Computed values

Li<sub>4</sub>Sr<sub>3</sub>Si<sub>2</sub>N<sub>6</sub> in #12, C<sub>N</sub> defect (7-fold site), 1 out of 18 by DD-r²SCANH (remark: doubtful) -> calculated maximum gap around the Fermi energy 2.373 eV
BaCdP2O7 in P-1, neutral P-on-Cd antisite, 44-atom cell, from the pure elements by OFR2 (remark: doubtful: it includes the strain energy of another functional's geometry) -> formation energy 2.96 eV
ScAgZn<sub>4</sub> in #186 by HSE06 hybrid DFT -> volume per atom 16.4 A^3/atom
ZnSeF (100) surface in #5, 6.8 Å thin film by SevenNet-l3i5 (machine-learned potential) -> surface energy per unit area 0.09 J/m^2
ordered In<sub>0.5</sub>Ga<sub>0.5</sub>P<sub>0.75</sub>Sb<sub>0.25</sub> in #8 by r²SCAN-L -> mean density of states in a window of roughly ±0.4 eV centred on E<sub>F</sub> 0.033 states/eV per atom
Sr<sub>2</sub>PtIn<sub>6</sub> (10-10) surface in #164, 22.8 Å thin film by PET-OMat-S (machine-learned potential) -> surface energy per unit area 0.44 J/m^2
ScPtGe in #62, Pd<sub>Pt</sub> defect, 1 out of 8 by GGA-PBEsol -> mean density of states in a window of roughly ±0.4 eV centred on E<sub>F</sub> 0.434 states/eV per atom
In5P2Sb3 in Imm2 by PET-OMat-S (machine-learned potential) -> enthalpy of formation -0.13 eV per atom
MoPd<sub>8</sub> in #139 by r2SCAN meta-GGA -> unit-cell parameter a 8.276 Å, lattice constant c 3.922 Å, mass density 11.71 g/cm3, mean nearest-neighbor separation 2.702 Å, shortest interatomic distance d<sub>min</sub> 2.684 Å
La<sub>2</sub>PdO<sub>2</sub> (100) surface in #139, 3.9 Å thin film by vdW-DF2 -> electron affinity (EA) 2.86 eV
Sr<sub>3</sub>Rh<sub>8</sub>B<sub>6</sub> in #69, neutral V<sub>Rh</sub> defect (site 2 of 3), 34-atom supercell, referenced to the pure elements by HSE06 hybrid DFT (remark: doubtful: it includes the strain energy of another functional's geometry) -> formation energy 3.15 eV
InSb<sub>2</sub>S<sub>4</sub>F in #12 by r²SCAN+D3(BJ) -> hole effective mass (harmonic mean over directions) 1.168 mₑ